First-principles data

BEEF-vdW predicts that monoclinic BaPbIn4O8 (space group P2/m) (remark: doubtful: it includes the strain energy of another functional's geometry) has an energy of mixing from PbIn2O4 and BaIn2O4 in the R-3m structure of -5.957 meV/atom.